Computed values

r²SCAN+rVV10 predicts that KHf3N4 (space group R-3m, no. 166) has a shear modulus of 108 GPa and a Young's modulus of 266 GPa.
r²SCAN gives Tl2OsO5 (space group P21/c, no. 14) a shear modulus of 6 GPa and a Young's modulus of 16 GPa.